Calculated properties

| formula | symmetry | system | theory | result |
|---|---|---|---|---|
| Li5NbO5 | C2/m | electrons | HSE06 with spin–orbit coupling | Seebeck coefficient at 600 K and a carrier concentration of 1e+18 cm⁻³ -722 μV/K; Seebeck coefficient at 600 K and a carrier concentration of 1e+19 cm⁻³ -524 μV/K; Seebeck coefficient at 600 K and a carrier concentration of 1e+20 cm⁻³ -329 μV/K; Seebeck coefficient at 600 K and a carrier concentration of 1e+21 cm⁻³ -152 μV/K |
| orthorhombic SrCuCrS3 | Cmcm | temperature: 600 K | r2SCAN | median group velocity of heat-carrying phonons along the direction of lowest thermal conductivity 2.0 km s⁻¹; median lifetime of heat-carrying phonons along the direction of lowest thermal conductivity 3.1 ps |
| Ba3SrTi4O12 | I4mm | Ba 3d5/2 core level | HSE06 | core-level-to-VBM binding energy difference 772.50 eV |
| Sc2IrO6 | P42/mnm | at 300 K | r2SCAN | phonon thermal conductivity (κ_ph) 14 W m-1 K-1; phonon thermal conductivity of the isotopically pure crystal 14 W m-1 K-1; phonon thermal conductivity κ_ph in grains of size 100 nm 7.6 W m-1 K-1; lattice component of thermal diffusivity 5.0 mm²/s; C_V 2.69 MJ/(m³ K); specific-heat-weighted anharmonic phonon linewidth in percent of frequency 1.6 |